{"compound": "substitutional Si_Zr in a TiN(111)/o-Hf0.5Zr0.5O2/TiN(111) stack", "system": "z = 2.1 Å from the electrode's outer plane, interface 1, 6 O coordination, 6.3×10¹³ cm⁻²", "method": "HSE", "remark": "one site in one model; the defect moves or rebonds away from this site; includes another atom's leaving its site; run without spin", "number of Bader electrons that the electrode gains from the defect": -0.18, "Bader charge of the Si atom [e]": -0.44}
{"compound": "O interstitial in an amorphous HfO2 stack between TiN(001) electrodes with 5.2 nm⁻² excess O", "system": "4.3 Å from the outer electrode plane, interface 1, amorphous HfO2 region, 8.6×10¹³ per cm²", "method": "LAK", "remark": "one site in one model", "number of Bader electrons that the electrode gains from the defect": -0.71, "Bader charge of the O atom [e]": -1.25}